Simulation summary

According to RPBE on r²SCAN geometries, potassium diffusion by exchange with a vacancy in cubic Ir (space group #225) (substitutional on the Ir site, paired with V_Ir) (remark: the same calculation in r2SCAN missed its lab check on differences between solutes) has an activation energy of diffusion with equilibrium vacancies of 3.11 eV and a diffusion activation energy at constant vacancy concentration of 1.63 eV.
At the DD-r²SCAN level, a N_O center in Hf1 O4 Zr1 (space group #7) (O site, 2 Hf + 2 Zr neighbours at a mean 2.19 Å, net moment 1 μB at charge +6 and 0 μB at charge +5) (remark: it has rearranged away from the named sites; one charge is never the lowest (negative U); an unsure charge correction; the carrier changes its orbital on the way; a lower structure may be missing; the host also self-traps holes; such barriers missed their lab check, and real ones can be far lower) shows an Eb,p (classical, CC diagram, q = +5 before capture) of 0.13 eV and an activation barrier for capture of a hole at charge +5, Marcus model of 0.12 eV.
According to ωB97X-D3(BJ), the gas-phase oxidative addition TaHCp2 + GeH4 → TaH2(GeH3)Cp2 has a ΔS_rxn at 298 K and 1 bar of -162.9 J/(mol K) and a ΔZPE of reaction of 14.5 kJ mol⁻¹.
According to HSE06, interstitial H in h-BN (space group P63/mmc) (net spin 1 μB at charge 0 and 0 μB at charge -1) (remark: one charge is never the lowest (negative U)) has an acceptor level (1-/0) above Ev of 2.48 eV and an acceptor level (1-/0) below Ec of 3.07 eV.